Computed values

1. Sr2Pt4Zn3Ga (C222), Cu substituting for Pt (site 1 of 3), 1 in 12: DFT (PBEsol) mean density of states in a window of roughly ±0.4 eV centred on EF 0.367 states/eV per atom
2. monoclinic BaAgAlSn₂ (C2): BEEF-vdW mean density of states in a window of roughly ±0.4 eV centred on EF 0.335 states/eV per atom